Calculated properties

According to HSE06, with r2SCAN's spin-orbit correction, beta′-molybdenum trioxide [P2_1/c] (wavelength: 355, thickness: 2000, diameter: 50, bias: 3, gap: HSE06, bands: semilocal, permittivity: 178) (remark: with an input set by hand) has a calculated band gap energy Eg of the photodiode material of 2.83 eV.

At the HSE06, with r2SCAN's spin-orbit correction level, MgAl2Se4 [R-3m] shows a calculated band gap energy Eg of the photodiode material of 2.13 eV.